{"compound": "InGeSe", "space_group": "R-3m, no. 166", "method": "a photodiode's simulation (drift-diffusion, with HSE06's gap and carriers and r2SCAN+rVV10's spectrum)", "photodiode 3 dB bandwidth [GHz]": 84.70, "η × f_3dB [GHz]": 70.61, "saturation current density J_sat [A/cm²]": 25213.4, "photodiode quantum efficiency (QE) at 850 nm [%]": 83}
{"compound": "GeSiSe₃", "space_group": "C2/m, no. 12", "method": "a photodiode's simulation (drift-diffusion, with HSE06's gap and carriers and r2SCAN+rVV10's spectrum)", "remark": "for evenly absorbed light, since the calculation absorbs none", "photodiode 3 dB bandwidth [GHz]": 8.50, "saturation current density J_sat [A/cm²]": 2438.1}
{"compound": "Ra₂Mg(BO₃)₂", "space_group": "R-3m, no. 166", "method": "a photodiode's simulation (drift-diffusion, with HSE06's gap and AMSET on r2SCAN's bands)", "remark": "for evenly absorbed light, since the calculation absorbs none", "photodiode 3 dB bandwidth [GHz]": 0.706, "saturation current density J_sat [A/cm²]": 349.0}
{"compound": "I-Cu₂WSe₄", "method": "a photodiode's simulation (drift-diffusion, with HSE06's gap and carriers and r2SCAN+rVV10's spectrum)", "remark": "for evenly absorbed light, since the calculation absorbs none", "photodiode 3 dB bandwidth [GHz]": 13.61, "saturation current density J_sat [A/cm²]": 4279.9}
{"compound": "CIPS (CuInP₂S₆)", "method": "a photodiode's simulation (drift-diffusion, with HSE06's gap and AMSET on r2SCAN's bands)", "photodiode 3 dB bandwidth [GHz]": 9.02, "η × f_3dB [GHz]": 9.02, "saturation current density J_sat [A/cm²]": 670.9, "photodiode quantum efficiency (QE) at 213 nm [%]": 100}
{"compound": "stannite-type Cu₂ZnGeS₄", "method": "a photodiode's simulation (drift-diffusion, with HSE06's gap and carriers and r2SCAN's spectrum)", "remark": "for evenly absorbed light, since the calculation absorbs none", "photodiode 3 dB bandwidth [GHz]": 7.63, "saturation current density J_sat [A/cm²]": 1183.1}
{"compound": "NaBaSbSe₃", "space_group": "P2₁/c, no. 14", "method": "a photodiode's simulation (drift-diffusion, with HSE06's gap and AMSET on r2SCAN's bands)", "photodiode 3 dB bandwidth [GHz]": 0.98, "η × f_3dB [GHz]": 0.98, "saturation current density J_sat [A/cm²]": 52.7, "photodiode quantum efficiency (QE) at 355 nm [%]": 100}
{"compound": "Ca2VN3", "space_group": "C2/c", "method": "a photodiode's simulation (drift-diffusion, with HSE06's gap and AMSET on r2SCAN's bands)", "photodiode 3 dB bandwidth [GHz]": 0.90, "η × f_3dB [GHz]": 0.90, "saturation current density J_sat [A/cm²]": 77.0, "photodiode quantum efficiency (QE) at 355 nm [%]": 100}
{"compound": "SiTe", "space_group": "Cmc2₁, no. 36", "method": "a photodiode's simulation (drift-diffusion, with HSE06's gap and carriers and r2SCAN+rVV10's spectrum)", "photodiode 3 dB bandwidth [GHz]": 4.82, "η × f_3dB [GHz]": 2.32, "saturation current density J_sat [A/cm²]": 823.4, "photodiode quantum efficiency (QE) at 980 nm [%]": 48}
{"compound": "Ba3Al2P4", "space_group": "Pnma", "method": "a photodiode's simulation (drift-diffusion, with HSE06's gap and AMSET on r2SCAN's bands)", "photodiode 3 dB bandwidth [GHz]": 0.56, "η × f_3dB [GHz]": 0.56, "saturation current density J_sat [A/cm²]": 45.9, "photodiode quantum efficiency (QE) at 355 nm [%]": 100}
{"compound": "La₃AsS₆", "space_group": "Cmc2₁, no. 36", "method": "a photodiode's simulation (drift-diffusion, with HSE06's gap and AMSET on r2SCAN's bands)", "photodiode 3 dB bandwidth [GHz]": 4.45, "η × f_3dB [GHz]": 4.44, "saturation current density J_sat [A/cm²]": 1068.8}
{"compound": "Mg₃CdO₄", "space_group": "Cmmm, no. 65", "method": "a photodiode's simulation (drift-diffusion, with HSE06's gap and AMSET on r2SCAN's bands)", "photodiode 3 dB bandwidth [GHz]": 9.49, "η × f_3dB [GHz]": 9.49, "saturation current density J_sat [A/cm²]": 816.0, "photodiode quantum efficiency (QE) at 248 nm [%]": 100}
{"compound": "SrLa₄ON₄", "space_group": "I4, no. 79", "system": "wavelength: 193, thickness: 1000, diameter: 30, bias: 2, gap: HSE06, bands: semilocal", "method": "a photodiode's simulation (drift-diffusion, with HSE06's gap and AMSET on r2SCAN's bands)", "photodiode 3 dB bandwidth [GHz]": 2.97, "photodiode quantum efficiency (QE) at 193 nm [%]": 100, "η × f_3dB [GHz]": 2.97, "saturation current density J_sat [A/cm²]": 3401.9}
{"compound": "CsScW₂O₈", "space_group": "P-3m1, no. 164", "method": "a photodiode's simulation (drift-diffusion, with HSE06's gap and AMSET on r2SCAN's bands)", "photodiode 3 dB bandwidth [GHz]": 0.92, "η × f_3dB [GHz]": 0.92, "saturation current density J_sat [A/cm²]": 57.0, "photodiode quantum efficiency (QE) at 193 nm [%]": 100}
{"compound": "ZnSe", "method": "a photodiode's simulation (drift-diffusion, with HSE06's gap and AMSET on r2SCAN's bands)", "photodiode 3 dB bandwidth [GHz]": 15.13, "η × f_3dB [GHz]": 15.13, "saturation current density J_sat [A/cm²]": 734.4, "photodiode quantum efficiency (QE) at 355 nm [%]": 100}
{"compound": "orthorhombic Sr₂Ge", "space_group": "Pnma, no. 62", "system": "wavelength: 850, thickness: 1500, diameter: 30, bias: 3, gap: HSE06, bands: hse06", "method": "a photodiode's simulation (drift-diffusion, with HSE06's gap and carriers and r2SCAN+rVV10's spectrum)", "photodiode 3 dB bandwidth [GHz]": 6.46, "photodiode quantum efficiency (QE) at 850 nm [%]": 100, "η × f_3dB [GHz]": 6.46, "saturation current density J_sat [A/cm²]": 925.3}
{"compound": "YGaN₂", "space_group": "Pna2₁, no. 33", "method": "a photodiode's simulation (drift-diffusion, with HSE06's gap and AMSET on r2SCAN's bands)", "photodiode 3 dB bandwidth [GHz]": 7.76, "η × f_3dB [GHz]": 7.76, "saturation current density J_sat [A/cm²]": 742.1, "photodiode quantum efficiency (QE) at 248 nm [%]": 100}
{"compound": "Ba₅B₄O₁₀F₂", "space_group": "C2/c, no. 15", "method": "a photodiode's simulation (drift-diffusion, with HSE06's gap and AMSET on r2SCAN's bands)", "remark": "for evenly absorbed light, since the calculation absorbs none", "photodiode 3 dB bandwidth [GHz]": 0.99, "saturation current density J_sat [A/cm²]": 1195.8}
{"compound": "Ag₂ZnGeTe₄", "space_group": "I-4, no. 82", "method": "a photodiode's simulation (drift-diffusion, with HSE06's gap and carriers and r2SCAN's spectrum)", "photodiode 3 dB bandwidth [GHz]": 27.81, "η × f_3dB [GHz]": 27.74, "saturation current density J_sat [A/cm²]": 3047.4, "photodiode quantum efficiency (QE) at 980 nm [%]": 100}
{"compound": "CdZn₄Se₅", "space_group": "I-4m2, no. 119", "method": "a photodiode's simulation (drift-diffusion, with HSE06's gap and AMSET on r2SCAN's bands)", "photodiode 3 dB bandwidth [GHz]": 17.24, "η × f_3dB [GHz]": 12.95, "saturation current density J_sat [A/cm²]": 4908.4, "photodiode quantum efficiency (QE) at 580 nm [%]": 75}
{"compound": "barium tetragermanate-type BaSi₄O₉", "space_group": "P321, no. 150", "system": "wavelength: 193, thickness: 2000, diameter: 50, bias: 3, gap: HSE06, bands: semilocal, hole mobility: 1.3", "method": "a photodiode's simulation (drift-diffusion from r2SCAN and HSE06, with an input set by hand)", "remark": "with an input set by hand; for evenly absorbed light, since the calculation absorbs none", "photodiode 3 dB bandwidth [GHz]": 0.18, "saturation current density J_sat [A/cm²]": 43.7}
{"compound": "Sr3SbBr3", "space_group": "Pm-3m", "method": "a photodiode's simulation (drift-diffusion, with HSE06's gap and AMSET on r2SCAN's bands)", "photodiode 3 dB bandwidth [GHz]": 1.48, "η × f_3dB [GHz]": 1.48, "saturation current density J_sat [A/cm²]": 84.7, "photodiode quantum efficiency (QE) at 355 nm [%]": 100}
{"compound": "Aurivillius-phase Bi₂W₂O₉", "space_group": "Pbcn, no. 60", "method": "a photodiode's simulation (drift-diffusion, with HSE06's gap and AMSET on r2SCAN's bands)", "photodiode 3 dB bandwidth [GHz]": 0.95, "η × f_3dB [GHz]": 0.95, "saturation current density J_sat [A/cm²]": 242.8, "photodiode quantum efficiency (QE) at 248 nm [%]": 100}
{"compound": "Y₃ScS₆", "space_group": "P2₁/m, no. 11", "method": "a photodiode's simulation (drift-diffusion, with HSE06's gap and AMSET on r2SCAN's bands)", "photodiode 3 dB bandwidth [GHz]": 12.18, "η × f_3dB [GHz]": 11.59, "saturation current density J_sat [A/cm²]": 2945.4}
{"compound": "lanarkite-type Pb₂O(SeO₄)", "method": "a photodiode's simulation (drift-diffusion, with HSE06's gap and AMSET on r2SCAN's bands)", "remark": "for evenly absorbed light, since the calculation absorbs none", "photodiode 3 dB bandwidth [GHz]": 2.29, "saturation current density J_sat [A/cm²]": 2735.9}
{"compound": "X2-Y2SiO5", "space_group": "C2/c", "method": "a photodiode's simulation (drift-diffusion, with HSE06's gap and AMSET on r2SCAN's bands)", "remark": "for evenly absorbed light, since the calculation absorbs none", "photodiode 3 dB bandwidth [GHz]": 1.08, "saturation current density J_sat [A/cm²]": 506.3}
{"compound": "RbIn₃S₅", "space_group": "P2/m, no. 10", "system": "wavelength: 355, thickness: 2000, diameter: 50, bias: 3, gap: HSE06, bands: hse06", "method": "a photodiode's simulation (drift-diffusion, with HSE06's gap and carriers and r2SCAN+rVV10's spectrum)", "photodiode 3 dB bandwidth [GHz]": 1.17, "photodiode quantum efficiency (QE) at 355 nm [%]": 100, "η × f_3dB [GHz]": 1.17, "saturation current density J_sat [A/cm²]": 120.8}
{"compound": "SrSn₃Te₄", "space_group": "Pm, no. 6", "method": "a photodiode's simulation (drift-diffusion, with HSE06's gap and carriers and r2SCAN+rVV10's spectrum)", "photodiode 3 dB bandwidth [GHz]": 5.40, "η × f_3dB [GHz]": 5.40, "saturation current density J_sat [A/cm²]": 1075.8, "photodiode quantum efficiency (QE) at 980 nm [%]": 100}
{"compound": "PrSeBr", "space_group": "P2₁/c, no. 14", "system": "wavelength: 200, thickness: 2000, diameter: 50, bias: 3, gap: HSE06, bands: semilocal", "method": "a photodiode's simulation (drift-diffusion, with HSE06's gap and AMSET on r2SCAN's bands)", "photodiode 3 dB bandwidth [GHz]": 0.73, "photodiode quantum efficiency (QE) at 200 nm [%]": 100, "η × f_3dB [GHz]": 0.73, "saturation current density J_sat [A/cm²]": 43.5}
{"compound": "BaGe₂P₂", "space_group": "P4₂mc, no. 105", "method": "a photodiode's simulation (drift-diffusion, with HSE06's gap and carriers and r2SCAN+rVV10's spectrum)", "photodiode 3 dB bandwidth [GHz]": 25.10, "η × f_3dB [GHz]": 0.00, "saturation current density J_sat [A/cm²]": 13553.1}
{"compound": "Al2SnCl8", "space_group": "C2/c", "method": "a photodiode's simulation (drift-diffusion, with HSE06's gap and AMSET on r2SCAN's bands)", "photodiode 3 dB bandwidth [GHz]": 0.0772, "η × f_3dB [GHz]": 0.08, "saturation current density J_sat [A/cm²]": 8.5, "photodiode quantum efficiency (QE) at 193 nm [%]": 100}
{"compound": "PtTeBr₂", "space_group": "P-1, no. 2", "method": "a photodiode's simulation (drift-diffusion, with HSE06's gap and carriers and r2SCAN+rVV10's spectrum)", "remark": "for evenly absorbed light, since the calculation absorbs none", "photodiode 3 dB bandwidth [GHz]": 3.99, "saturation current density J_sat [A/cm²]": 3031.8}